| Compound | Symmetry | Case | Functional | Remark | Result | lab value |
|---|---|---|---|---|---|---|
| ZrSnO3 (zirconium tin oxide) | R-3 | - | HSE06 | - | calculated Eg^dir 4.05 eV | - |
| La2GeS(100) slab | I41/amd | - | r2SCAN | - | surface formation energy 0.66 J m⁻² | - |
| intermetallic MgZrBi | P4/nmm | - | r2SCAN | - | ΔEf -0.21 eV atom⁻¹ | - |
| Bi2O2(BO3) | Cmc21 | - | r²SCAN, from the optical spectrum | - | intraband plasma frequency 2.19 eV | - |
| Ca3CdO4 (calcium cadmium oxide) | Pmmn | - | HSE06 | - | calculated band-gap energy 3.20 eV | - |
| HfZr7 | Immm | - | r2SCAN | - | shear modulus μ 47 GPa; tensile modulus 121 GPa | - |
| CsEr2Cu3S5 (cesium erbium copper sulfide) | Cmcm | - | HSEsol | 4f moments left out | net magnetization 0.00 Bohr magnetons per atom | - |
| Sr4Cu2O7 (strontium copper oxide) | P21/c | - | Boltzmann equation in r²SCAN+U | - | relative contribution of phonon coherences to the lattice thermal conductivity at 300 K (BTE, r2SCAN+U) 10.00 %; lattice thermal conductivity anisotropy κ_max/κ_min at 300 K (r2SCAN+U, BTE) 1.34; κ_lat along the lowest-conductivity axis (T = 300 K, BTE, r²SCAN+U) 3.31 W/m-K; average frequency-normalised phonon broadening at 300 K from r2SCAN+U Boltzmann transport calculations 2.90 %; average lattice thermal conductivity at 300 K from the Boltzmann transport equation with r2SCAN+U 3.77 W/m-K | - |
| wolframite-type FeWO4 | - | - | r²SCAN+U with independent particles and r²SCAN+U's gap, at long wavelengths | - | zero-frequency birefringence at the independent-particle level 0.174; independent-particle refractive index in the long-wavelength limit 2.37 | refractive index = 2.4 (ferberite, at 671 nm) |
| Y3RuO7 (yttrium ruthenium oxide) | C2221 | - | r2SCAN | - | site magnetic moment (max.) 1.56 μ_B; saturation magnetization 0.00 T; energy change from FM to the most stable non-FM ordering -15 meV per magnetic atom | - |
| CsAg2NbSe4 (cesium silver niobium selenide) | Ama2 | - | r²SCAN+rVV10 | - | ρ 5.16 g/cm³; ΔE vs. competing phases -10 meV/atom; atomization energy per atom 3.89 eV atom⁻¹ | - |
| HfTi4Bi4 | I4/m | - | r²SCAN, from the Fermi surface | - | ⟨ħω_p⟩ 2.32 eV | - |
| intermetallic MnNi2 | Immm | - | r2SCAN | the magnetic order is undecided | site magnetic moment (max.) 3.50 μ_B; saturation magnetization 0.00 T; magnitude of the spin polarization at the Fermi level 0.00 % | - |
| Ba2(CN2)F2 | Cmce | temperature: 900, bands: hse06, carriers: holes, doping: 19 | r²SCAN's bands fitted to HSE06's (with spin-orbit coupling) | - | electronic band gap used (HSE06 hybrid functional, spin-orbit effects included) 4.70 eV | - |
| Er2Rh12Ge7 (erbium rhodium germanide) | P-6 | - | r²SCAN, for the best-conducting or the mean polarisation | above a zero of ε1 at 0.43 eV that is too damped to count | energy of the first plasmon for the polarisation of highest conductivity or averaged over polarisations 18.35 eV | - |
| CuAu-ordered InGaP2 | P-4m2 | - | HSE06 | - | net magnetization 0.00 Bohr magnetons per atom | - |
| BiSeCl | Pnma | - | a photodiode's simulation (drift-diffusion, with HSE06's gap and AMSET on r²SCAN's bands) | - | photodiode 3 dB bandwidth 0.55 GHz; bandwidth-efficiency product 0.55 GHz; saturation photocurrent density 104.2 A/cm²; quantum efficiency under 355 nm illumination 100 % | - |
| Mg2Ge3O8 | C2/m | - | HSE06 | - | calculated Eg^dir 5.55 eV | - |
| intermetallic ScNiCu | Cmcm | - | r2SCAN | - | net magnetization 0.00 Bohr magnetons per atom | - |
| RbCuZrTe3 (rubidium copper zirconium telluride) | P21/m | - | HSE06 | - | largest principal value of the lattice thermal conductivity tensor at 300 K (HSE06, phonon BTE) 1.41 W/m-K; relative increase in HSE06 κph at T = 300 K with all elements monoisotopic 0.44 % | - |
| BaGe2P2 | P42mc | start: r²SCAN | GW (G0W0 from r²SCAN) | - | calculated band-gap energy 1.32 eV | - |
| Ca3WO6 (calcium tungsten oxide) | R-3 | (01-12) face | r²SCAN+rVV10 | - | surface formation energy 1.24 J m⁻² | - |
| intermetallic Zr4TcZn3 | P4/mmm | - | r2SCAN | - | ΔEf -0.38 eV atom⁻¹ | - |
| Ba2ZnTeO6 | Fm-3m | - | Boltzmann equation in r²SCAN | - | relative coherence contribution to the lattice thermal conductivity at 300 K (r2SCAN) 6.23 %; ratio of maximum to minimum directional lattice thermal conductivity at 300 K from the Boltzmann transport equation with the r2SCAN functional 1.00; lattice thermal conductivity along the least conductive direction at 300 K (BTE, r2SCAN) 4.44 W/m-K; mean relative phonon linewidth at 300 K (r2SCAN) 2.2 %; average lattice thermal conductivity at 300 K from the Boltzmann transport equation with r2SCAN 4.44 W/m-K | - |
| simmonsite Na2LiAlF6(011) slab | - | - | r²SCAN+rVV10 | - | surface formation energy 0.70 J m⁻² | - |
| B8 BeSe | - | - | r2SCAN | - | volume 14.8 Å³/atom | - |
| LuVO3 (lutetium vanadium oxide) | Pnma | - | HSE06, on the structure from r²SCAN+U, of the electrons alone, at long wavelengths | - | birefringence δ 0.055; n 2.169 | - |
| CsCl-type PbSe(221) slab | - | - | r²SCAN+rVV10 | - | surface formation energy 0.23 J m⁻² | - |
| InGaBi2 | P-4m2 | - | r²SCAN+rVV10 | - | ωp,mid/ωp,max (principal values) 1; solar absorptance of a flat surface 35 %; daylight transmittance at a film thickness of 10 nm 12 %; LSPR quality factor −ε′/ε″ (λ = 633 nm) 0.23; reflectance at 633 nm 70 %; 633 nm reflectivity contrast between light polarizations 2 points | - |
| RbBi4Se7 (rubidium bismuth selenide) | C2/m | - | r²SCAN+rVV10 | - | net magnetization 0.00 Bohr magnetons per atom | - |
| arsenopyrite-type FeAsTe | - | - | r2SCAN | - | net magnetization 0.00 Bohr magnetons per atom | - |
| Hf6CN2(10-10) slab | P-31m | - | r2SCAN | - | E_vac − EF 3.30 eV | - |